otherwise H-covered Si(001)-2×1, reaction Si2Cl6(g) → SiCl3* + SiCl3* (dissociative adsorption) at the two atoms of one dimer (bare Si and bare Si), 2.36 nm² cell
functional: r2SCAN+rVV10
zero-point correction to the adsorption energy before reaction: 0.01 eV
zero-point correction to the reaction energy (from the separated reactants to the product): 0.04 eV